{"compound": "bilayer of GaSe-type Ga2SSe (S-Ga-Ga-Se from the bottom) on SnS2 midway between AbC AccA and AbC BaaB stacking", "system": "stacking sequence read from the bottom up, capital letters denote anions, lattice-matched by strain", "method": "optB86b-vdW", "remark": "not checked against measurements", "electrostatic potential difference (vacuum above minus vacuum below) [mV]": 300.7}